Computed values

Within TM, a (110) surface slab of InCuAgHf (thickness t ≈ 14 Å) is found to have a WF of 4.38 eV.

The (001) surface plane of Si3C in Cmcm (5.0 Å slab) was studied in r²SCAN, where its WF equals 4.84 eV.

Within N12, the (110) surface plane of ZnPt2Si2 in C2/m (8.2 Å slab) is found to have a WF of 4.58 eV.

Within GGA-PBEsol, the (10-10) surface plane of InRuZr6 in R-3 (9.3 Å slab) is found to have a WF of 3.62 eV.

The (0001) surface plane of Zn4Au3Rh2 in P-3m1 (8.2 Å slab) was studied in r²SCAN, where its WF equals 4.70 eV.

Within mTASK, the (100) surface plane of Au2Ba8P in C2/m (19.9 Å slab) is found to have a WF of 1.89 eV.

Within AM05, the (11-20) surface plane of InPt2Ba in R-3m (6.9 Å slab) is found to have a WF of 3.26 eV.

The (100) surface plane of Rh2CaGe2 in I4/mmm (6.2 Å slab) was studied in HSE, where its WF equals 4.21 eV.